First-principles data

Calculations on a zero-bias MIM junction of FE Hf₀.₅Zr₀.₅O₂(001) (Pca2_1) with W(110) on both sides (8 cation planes thick, ordered alloy, bcc W strained to fit the film, abrupt single-domain model, polarization counted from cubic fluorite, with 1/2 O removed for each outermost cation at its top interface, polarized away from the top interface) with TASK on r2SCAN+rVV10 geometries (remark: not checked against measurements) yield a shift of the top interface's electron barrier from the stoichiometric interface's of -0.02 eV. With LDA on r2SCAN+rVV10 geometries, we obtain for a zero-bias MIM junction of FE Hf₀.₅Zr₀.₅O₂(001) (Pca2_1) with Mo(110) on both sides (8 cation layers thick, ordered alloy, bcc Mo strained to match the film, abrupt single-domain model, polarization referenced to cubic fluorite, top interface with all outermost cations replaced by La and 1/2 O removed per outermost cation, polarization pointing away from that interface) (remark: not checked against measurements) a shift of the top interface's electron barrier from the stoichiometric interface's of 0.58 eV. With r2SCAN+rVV10, we obtain for a zero-bias MIM junction of FE Hf₀.₅Zr₀.₅O₂(111) (Pca2_1) with Ru(0001) on both sides (6 cation planes thick, ordered alloy, hcp Ru strained to fit the film, abrupt single-domain model, polarization counted from cubic fluorite, with La in place of all the outermost cations and 1/2 O removed for each outermost cation at its top interface, polarized away from the top interface) (remark: not checked against measurements) a shift of the top interface's electron barrier from the stoichiometric interface's of 0.63 eV. Calculations on a short-circuited SrRuO₃/BaTiO₃/SrRuO₃ (001) capacitor with a tetragonal P4mm film and RuO₂-terminated electrodes (17 cation planes thick, ending in BaO, cubic perovskite SrRuO3 strained to fit the film, abrupt single-domain model, with Sr in place of all the outermost cations at its top interface, polarized toward the top interface) with RPBE on r2SCAN+rVV10 geometries (remark: not checked against measurements; sensitive to spin; a band edge may be pinned at the Fermi level; sensitive to spin in the reference capacitor) yield a shift of the top interface's electron barrier from the stoichiometric interface's of 0.02 eV.